Simulation summary

According to PBEsol+SOC, the (110) facet of RuCoCu$_2$ [P4/mmm, No. 123] (3.5 Å thick) has a vacuum work function of 4.78 eV.

According to r2SCAN, a Lu-for-vanadium substitution ($\mathrm{Lu_{V}}$) in scheelite ScVO$_4$ (1 out of 8) has a M$_{tot}$ per cell of 2 μB and a maximum local spin moment of 0.309 μB.

At the r2SCAN level, a Fe-for-Co substitution (FeCo) in Co$_2$PtPdSi$_2$ [P4mm, No. 99] (Fe doping level: 25%) shows an a-axis length of 3.538 Å, a length of lattice vector c of 6.117 Å, an average distance from the dopant site to its 12 nearest neighbors of 2.569 Å and a relative change in volume per atom of 1.632 %.

At the LDA level, IrSnS$_4$ [C2/m, No. 12] (remark: doubtful: it includes the strain energy of another functional's geometry) shows a formation energy of -0.51 eV atom⁻¹.

According to PBEsol, Hf$_4$SnGe [P4/mcc, No. 124] has a DOS near E$_F$ (about ±0.4 eV) of 0.485 states/eV per atom, a G$_{VRH}$ of 79.92 GPa, a Young's modulus (Voigt–Reuss–Hill average) of 199.5 GPa, an elastic constant C$_{11}$ of 216.6 GPa, an elastic constant C$_{12}$ of 91.07 GPa and an elastic constant C$_{13}$ of 82.32 GPa.

According to MACE-MPA-0 (machine-learned potential), Ta3Fe [Pm-3n] has an average volume per atom of 16.1 Å³ per atom.

At the LDA level, the (110) facet of Ta$_5$Mo$_4$ [I4/mmm, No. 139] (13.6 Å thick) shows a DOS near E$_F$ (about ±0.2 eV) of 0.808 states/eV per atom.

According to PBEsol, a Hf-for-Zr substitution (HfZr) (13-fold site) in Zr$_6$ZnN [P$\bar{1}$, No. 2] (1 out of 18) has a ΔE$_{sub}$ of 0.04 eV.

At the PBEsol level, an Ir-for-Co substitution (IrCo) in Hf$_5$Co$_2$Pt [Fmmm, No. 69] (1 out of 8) shows a ΔE$_{sub}$ of -0.87 eV.

At the r2SCAN+SOC level, HfVGe [P4/nmm, No. 129] (remark: doubtful: it includes the strain energy of another functional's geometry) shows a formation energy of -0.70 eV atom⁻¹.

According to r2SCAN, a neutral Ni vacancy (VNi) (site 3 of 3) in PtNi$_5$Al$_6$ [P4/mmm, No. 123] (simulation box of 48 atoms) has an average outward relaxation of the first-neighbor shell around the defect of -0.051 Å and a largest atomic shift in the host crystal of 0.134 Å.

At the LDA level, the (100) facet of PtAu$_3$ [I4/mmm, No. 139] (8.2 Å thick) (remark: doubtful: it includes the strain energy of another functional's geometry) shows a surface formation energy of 1.86 J m-2.

According to PBEsol, B$_5$P$_2$AsBi$_2$ [P1, No. 1] has an average volume per atom of 14.9 Å³ per atom.

At the r2SCAN+rVV10 level, a neutral Ni vacancy (site 5 of 7) in Cr2Ni13 [P-1] (30-atom cell) shows a DOS near E$_F$ (about ±0.4 eV) of 1.218 states/eV per atom, a spin polarisation near the Fermi level of -19.63 %, a M$_{tot}$ per cell of 23.98 μB and a maximum local spin moment of 2.468 μB.

At the r2SCAN level, an Ag-for-Au substitution (AgAu) in LaAuZn$_2$Ge [I4mm, No. 107] (1 out of 5) shows a DOS near E$_F$ (about ±0.4 eV) of 0.361 states/eV per atom.

At the PBEsol level, the (110) facet of Nb$_5$IrRh$_4$ [P4/mmm, No. 123] (6.0 Å thick) shows a surface formation energy of 2.77 J m-2.